DFT results

Gd3Si5/Si (100), with B segregated at the interface by r2SCAN with HSE06 band edges (remark: this method failed its lab check; 4f levels left out) → Schottky barrier Φ_n 0.27 eV, Schottky barrier Φ_p 0.85 eV